Simulation summary

Q: What does r2SCAN give for ZrAl3 (space group I4/mmm, #139) (D023 structure, in tension along [001], other stresses relaxed) (remark: this method missed its lab check; in r2SCAN an instability sets in before the peak)?
A: The ideal tensile strength σ_ideal at the first Cauchy stress maximum is 21.3 GPa and the ideal strength to Young's modulus ratio is 0.102.

Task: estimate the r2SCAN on HSE06 geometries result for W_Hf–Zr_Hf in monoclinic HfO2 (charge 0, spin 1, about C1 symmetry).
Answer: total spin population on the Hf atoms 0.07 electrons, total spin population on the O atoms 0.45 electrons, total spin population on the W atoms 1.47 electrons and total spin population on the Zr atoms 0.02 electrons